DFT results

We ran HSE06 on MnZn2CoSe4 (P-42m) ([001] axis strained by +1.5%, remaining dimensions unchanged) and found that its theoretical bandgap energy is 1.9 eV.
When BaAg2As2 (I4/mmm) (in the unit cell of BaAg2Si2) is calculated with r²SCAN, the theoretical bandgap energy is 0.0 eV.
When MgCdTe2 (P-4m2) (-1.5% biaxial strain in the (001) plane) is calculated with HSE06, the theoretical bandgap energy is 2.3 eV.
When Cs4Sn3PbSb4 (P3m1) (under biaxial strain of -2.4% in the (10-10) plane) is calculated with GW (G0W0@r2SCAN) (remark: doubtful: the step to a band edge, which was taken from another method's bands, may not hold here), the theoretical bandgap energy is 0.4 eV.
When Mg3ZnZr4Rh4 (I4mm) is calculated with HSE06, the theoretical bandgap energy is 0.0 eV.
When SrTiNiAs2 (I-4m2) is calculated with HSE06 (remark: doubtful), the theoretical bandgap energy is 0.5 eV.
When Ga2Al2B2Sb3P3 (C2) is calculated with GW (G0W0@HSE06), the theoretical bandgap energy is 1.1 eV.
When Zn4OTe3 (P-43m) is calculated with HSE06 (remark: doubtful), the theoretical bandgap energy is 0.3 eV.
We ran LDA on MgPb3Sn2Se6 (P3m1) (shear strain of +5.4% between the [11-20] and [1-100] directions) and found that its theoretical bandgap energy is 0.0 eV.
When barium sulphide (BaS) (R3m) is calculated with HSE06, the theoretical bandgap energy is 3.2 eV. Experiment gives BaS (rock salt, Fm-3m) a band gap of 3.78 eV (indirect).
When Y4C2SbP (P-6m2) is calculated with PBEsol, the theoretical bandgap energy is 0.0 eV.
We ran rev-vdW-DF2 on TaSn (I4/mmm) and found that its theoretical bandgap energy is 0.0 eV.